compound & symmetry & case & theory & avg. NN distance r_NN [angstrom] & height difference between the highest and lowest nuclei in the film [angstrom] & separation of the closest pair of atoms [angstrom] \\
\hline
CoNiGeSi (110) & Pmm2 & film 4.4 angstroms in thickness & r²SCAN & 2.299 & 2.365 & 2.220 \\